First-principles data

amorphous Ga-Zn-O with Ga:Zn = 2:1, O atom (bonded to 2 Ga and 2 Zn; to 2 Ga and 1 Zn without the defect; 3.75 Å from the defect) at an O vacancy with one H 2.0 Å away (charge -1; as H on metal; the missing O was bonded to 2 Ga and 2 Zn; the metals nearest to the vacant site are Ga at 1.5 Å, Zn at 1.6 Å, Ga at 2.0 Å, Zn at 2.7 Å and Zn at 2.8 Å)
functional: HSE06 on r2SCAN geometries
remark: such values missed their lab check; a learned potential made the glass; metals trap two of the electrons; the sign means little, as η is near 1
¹⁷O C_Q: -3.20 MHz

the reaction Al(CH3)BrCl* → AlBrCl* + CH3* on Al-terminated D023-ZrAl3(110)
functional: r2SCAN+rVV10//rev-vdW-DF2
remark: the same calculation in rev-vdW-DF2 missed its lab check; the top lies below the separated reactants or products
transition-state energy relative to the adsorbed reactant: 0.32 eV
transition-state energy relative to the gas-phase reactant: -1.78 eV

WSe2, recoiling Se atom, 2H polytype, bonded to 3 W, 150-atom cell at 0 K, at r2SCAN+rVV10's lattice, kicked about 3° off [0001], 47° from pointing at a bonded neighbour, on a line that passes 0.2 Å from the Se atom 3.3 Å ahead, one trajectory after a recoil of 42.8 eV
functional: r2SCAN molecular dynamics
PKA displacement at t = 5.55 fs: 0.56 Å
PKA displacement at t = 9.05 fs: 0.89 Å
PKA displacement at t = 12.86 fs: 1.23 Å
PKA displacement at t = 18.88 fs: 1.66 Å
PKA displacement at t = 27.62 fs: 2.01 Å
PKA displacement at t = 41.89 fs: 2.19 Å

reaction RhF5* → RhF4* + F* on Si-terminated MnP-type RhSi(011) (axes b < a < c) precovered with 7.6 F per nm², cell cross-section 1.58 nm^2
functional: rev-vdW-DF2
remark: this method missed its lab check on clean surfaces' barriers; the surface itself rearranges; an adsorbed state may be short-lived; the layer rearranges into a higher form than its reference, and a lower one may exist; the search may have missed a lower arrangement of the layer
reverse reaction barrier with respect to separately adsorbed products: 3.42 eV

beta-trisilicon tetranitride (P63/m), germanium atom occupying a silicon lattice site complexed with hydrogen at an interstitial site (Ge_Si–H_i), overall spin moment 1 μB when the defect charge is -2, 0 μB when it is -3, metastable arrangement when it is -2
functional: HISS
remark: it has rearranged away from the named sites; one charge is never the lowest (negative U); the pair isn't bound at some charges; such values missed their lab check
E_rel (q = -2, from the q = -3 geometry): 1.54 eV
Huang–Rhys factor in charge state -2, starting from the geometry of charge state -3: 42
ħω_eff, charge state q = -2, along the -2/-3 configuration coordinate: 33 meV
E_rel (q = -3, from the q = -2 geometry): 1.68 eV
Huang–Rhys factor in charge state -3, starting from the geometry of charge state -2: 49
ħω_eff, charge state q = -3, along the -2/-3 configuration coordinate: 31 meV

amorphous InGaZnO4 surface with OH at an areal density of 6.9 nm⁻², N atom (bonded to 2 C and Zr; accepting an H bond from O) of intact adsorbed ZrCp(NMe2)3, adsorbate coverage of 0.86 per nm²
functional: PBEsol ΔSCF on r2SCAN+rVV10 geometries
remark: not checked against measurements; one small patch, and a learned potential made the glass; the surface is metastable, as it has a lower form; at best metastable, as a reacted form is lower
N 1s core-level shift (CLS) vs. gas-phase CpZr(NMe2)3 N bonded to 2 C and Zr, mean of 3 alike atoms: -0.26 eV

one NH3 molecule on free-standing trigonal-prismatic (1H) monolayer MoS2 with a vacancy cluster of one Mo and all six surrounding S, transition-state structure for through-plane transport
functional: HSE06-D3(BJ) on r2SCAN+rVV10 geometries
remark: the gas bonds to the opening on its way, and may stay there; the molecule can also react with the sheet
magnitude of the largest atomic moment opposing the main one, in its PAW sphere: 1.15 Bohr magnetons
magnitude of the largest atomic moment in its PAW sphere: 1.23 Bohr magnetons
computed E_gap(Γ) for a sheet supercell of 74 atoms: 0.83 eV

amorphous Ga-Zn-O with Ga:Zn = 5:1, O atom (bonded to 2 Ga and 1 Zn at 1.81 to 1.95 Å), undefected host, quenched structure no. 7
functional: r2SCAN with semicore states
remark: such values missed their lab check; a learned potential made the glass
¹⁷O C_Q: 6.34 MHz

Y/Mo co-substituted Pca2₁ ZrO2 (Y on 6.25% of cation sites, Mo on 3.12% of cation sites), zero stress, single Zr29Y2MoO64 SQS, single domain, axis 1 ∥ long axis, axis 3 ∥ P (fluorite reference)
functional: GGA-PBEsol
remark: not checked against measurements
piezoelectric tensor element e33: -1.74 C/m2
piezoelectric tensor element e31: -1.99 C/m2
piezoelectric tensor element e32: -1.98 C/m2
piezoelectric tensor element e15: -0.28 C/m2
piezoelectric tensor element e24: 0.81 C/m2

α-quartz silicon dioxide (P3221), iridium atom occupying a silicon lattice site (Ir_Si), charge -2, spin 1/2, about C1 symmetry, nucleus: Ir with 4 O at 1.98 to 2.05 Å, part of the defect and with the most spin
functional: PBEsol on HSE06 geometries
remark: transition-metal guests' couplings missed their lab check; much of the isotropic part may be the PAW potential's error; the PAW potential made test molecules' isotropic parts too large; the orbital term is left out, and may be large; the isotropic part lacks core polarization
Fermi contact hyperfine coupling of ¹⁹³Ir: -40.1 MHz

HfO2 in the polar orthorhombic Pca2_1 structure with Al replacing 3.12% and Sc replacing 3.12% of the cations, charge-balanced by vacancies on 1.56% of the O sites, relaxed lattice parameters and positions (zero stress), one Hf30AlScO63 SQS, no configurational averaging
functional: GGA-PBEsol
remark: not checked against measurements
Hill bulk modulus, BH: 206 GPa
shear modulus G (VRH): 104 GPa

HfO2 (hafnium dioxide) (Pca21), titanium atom occupying a hafnium lattice site (Ti_Hf), charge -1, spin 1/2, about C1 symmetry, nucleus: O with 1 Ti at 2.12 Å and 3 Hf at 2.12 to 2.22 Å, 2.12 Å from the atom with the most spin
functional: HSE
remark: the electron may be partly the host's own
¹⁷O A-tensor eigenvalue of smallest magnitude: -0.37 MHz
principal component of A(¹⁷O) with the second-largest magnitude: 3.80 MHz
¹⁷O principal hyperfine coupling constant (largest in magnitude): 4.12 MHz
core-polarization contribution to the ¹⁷O isotropic hyperfine coupling constant: 0.03 MHz

transfer of one chlorine atom from RhCl(CO)2* to the surface, leaving Rh(CO)2*, on RhAl(110) (Al/Rh-terminated, 4.0 preadsorbed C2H5/nm²), cell cross-section 1.01 nm^2
functional: r2SCAN+rVV10//rev-vdW-DF2
remark: the same calculation in rev-vdW-DF2 missed its lab check on clean surfaces' barriers; the clean surface's value is doubtful
transition-state destabilisation relative to the clean surface, both energies referenced to the gas (positive = less stable): 0.32 eV

4-layer GaSe stack in AbbA BccB CaaC BccB stacking order, stacking sequence read from the bottom up, capital letters denote anions
functional: rev-vdW-DF2 with spin-orbit coupling
remark: not checked against measurements
CBM weight on layer 1 from the bottom: 22 %
CBM weight on layer 2 from the bottom: 29 %
CBM weight on layer 3 from the bottom: 28 %
CBM weight on layer 4 from the bottom: 20 %

Pt adatom on bare MgO(100)
functional: transition-state theory on PBEsol
remark: the same calculation in r2SCAN+rVV10 missed its lab check on barriers; the prefactor is assumed, and may be tenfold off
single-path hopping rate in the most favourable direction at 25 °C: 5.5e-05 s⁻¹
single-path hopping rate in the most favourable direction at 100 °C: 0.18 s⁻¹
single-path hopping rate in the most favourable direction at 250 °C: 2100 s⁻¹
single-path hopping rate in the most favourable direction at 400 °C: 390000 s⁻¹

adsorbed H atom on the Si-terminated CoSi2(111) surface precovered with 9.0 Cl atoms/nm², cell cross-section 1.12 nm^2
functional: RPBE//rev-vdW-DF2
remark: the same calculation in rev-vdW-DF2 missed its lab check on clean surfaces; the surface itself rearranges; may include a further rebuilding of the surface
E_form (ref. H2(g)): -0.04 eV
adsorption energy relative to that on the clean surface (positive = destabilized): 0.23 eV

hexagonal La2O3 (P-3m1), F on O's site next to Si on La's site, charge +1, spin 1/2, on the O site with 6 La at a mean 2.73 Å, about C1 symmetry
functional: r2SCAN on HSE06 geometries
remark: this charge is never the stable one; the cell is far too small for this state
total spin-up minus spin-down population of the F atoms: 0.00 electrons
total spin-up minus spin-down population of the La atoms: 0.57 electrons
total spin-up minus spin-down population of the O atoms: 0.42 electrons
total spin-up minus spin-down population of the Si atoms: 0.00 electrons

one Mg atom on unsupported 1T-PtSe2 monolayer with one missing Pt atom
functional: RPBE on r2SCAN+rVV10 geometries
remark: the same calculation in r2SCAN+rVV10 missed its lab check; may not be converged
ETS − E_free atom for penetration through the sheet: -0.65 eV
transition-state energy for passing through the sheet, relative to an adatom on the pristine sheet: -0.32 eV

O vacancy near the amorphous HfO2/amorphous In3GaZn2O8 interface, 0.1 angstroms inside the HfO2 (amorphous) from interface 1
functional: r²SCAN
remark: one site in one model; one charge is only metastable; the defect moves or rebonds away from this site; a lower structure may be missing; the same calculation in HSE06 missed its lab check
E(+2/0) − EV, with EV of amorphous In3GaZn2O8: 2.01 eV

Ge(100)-2×1 with the dangling bond of every dimer atom saturated by one H, etch step (*Ge)2(*GeH)GeBr + H2O(g) → (*Ge)2GeBr(OH) + *GeH2 (H2O breaking the Ge-Ge dimer bond), supercell cross-section 1.28 nm²
functional: r2SCAN+rVV10
remark: this method missed its lab check on barriers
E_act (adsorbed reactants → TS): 1.36 eV
ETS (relative to separated reactants): 1.05 eV
reverse barrier height: 1.08 eV
effective activation energy Ea,eff (greatest rise from any state to any later state): 1.36 eV

NiSi(010) (clean surface, Pnma indexing, b = shortest axis), surface Ni atom (bonded to 4 Si, and to Cl of the adsorbate; 0.2 Å above the adsorbate-free surface's top heavy atom) beside intact adsorbed SiMe2Cl2, adsorbate coverage of 0.89 per nm²
functional: r2SCAN on r2SCAN+rVV10 geometries
remark: the thin slab distorts; the surface is metastable, as it has a lower form; at best metastable, as a reacted form is lower
Bader atomic charge q(Ni) in the electronic ground state: -0.38 e
Bader charge of Ni with the core hole (hole charge included): 0.01 e

bare monoclinic ZrO2(001), etch step *Zr + *OH + HBr(g) → *Zr-Br + H2O(g) (HBr turning OH into H2O; once the site has reacted with 1 HBr), 1.07 nm² cell
functional: r2SCAN+rVV10
remark: the surface is metastable, as it has a lower form
vacuum-aligned HOMO level of the starting slab: -7.57 eV
lowest unoccupied orbital energy of the initial slab on the absolute vacuum scale: -3.65 eV

Ga2O3 (gallia) (R-3c), corundum structure, (0001)[-1100] shear, all other stress components relaxed
functional: RPBE
remark: past the first instability in r2SCAN
true shear stress τ at γ = 17.5%: 8.42 GPa
true shear stress τ at γ = 19.1%: 8.52 GPa
true shear stress τ at γ = 21%: 8.38 GPa
true shear stress τ at γ = 24.5%: 6.51 GPa

otherwise H-terminated Si(001)-(2×1) with rebonded SB steps, reaction SiH2Cl2(g) → SiH2Cl* + Cl* (dissociative adsorption) at two neighbouring rebonded atoms at a step's foot (bare Si and bare Si), periodic surface cell, 4.73 nm²
functional: HSE06-D3(BJ)//r2SCAN+rVV10
remark: not checked against measurements
E_ads of the unreacted molecule (negative = bound): -0.52 eV
product energy referenced to the separated reactants: -2.75 eV